formula, space group, case, functional, result
Mg4TaPN6, Cm, -, PET-OMAD-S (machine-learned potential), formation energy -1.08 eV/atom
InMnVF6, P312, -, DFT (LDA), net magnetic moment 0.78 μB/atom
Y2In2AlN5, #166, +4.5% shear deformation between [0001] and [11-20], PET-MAD-S 1.6 (machine-learned potential), energy relative to the unstrained cell 7.256 meV/atom; shear stress 4.149 GPa
ordered Hf0.5Zr0.25Ti0.25SSe, #1, -, HSE06+D3(BJ), hole mass (harmonic mean over directions) 0.296 m_e
CoNi3Si8, #221, uniaxial strain ∥ [110]: -2.25%, MACE-MPA-0 (machine-learned potential), volume 13.2 Å³/atom
ordered In0.25Al0.75As0.5P0.5, #156, -, AM05, volume 22.9 Å³/atom
Li3BrICl, #9, +1.5% biaxial strain parallel to (100), PET-OMAD-S (machine-learned potential), "energy relative to the unstrained cell 1.212 meV/atom; mean in-plane stress, positive in tension 0.498 GPa"
ordered HfS0.5SeTe0.5, #156, same cell size and shape as Ge2SSe2Te, rVV10, density of states within about 0.2 eV of the Fermi level 0.265 states/eV per atom
Ba2CaSiO, #12, -, PET-OMAD-S (machine-learned potential), volume 26.7 Å³/atom
ordered Ga0.2In0.8P0.4As0.6, #44, -, DFT-r2SCAN, density 5.174 g/cm³; mean distance to the nearest neighbour 2.549 Å; lattice constant a 4.186 Å; lattice constant b 4.196 Å; lattice constant c 29.81 Å; mean distance from the In site to its 4 nearest neighbours 2.599 Å
magnesium metastannate (MgSnO3), #11, uniaxial strain ∥ [010]: -0.8%, rigid-ion Morse (force field), volume 13.0 Å³/atom
ordered InP0.875As0.125, #156, -, PET-OMat-S (machine-learned potential), volume 26.8 Å³/atom